First-principles data

| formula | space group | functional | lattice constant a [angstrom] | length of lattice vector c [angstrom] |
|---|---|---|---|---|
| hafnium titanium sulfide (HfTiS4) | #164 | PBE+D3(BJ) | 3.494 | 11.27 |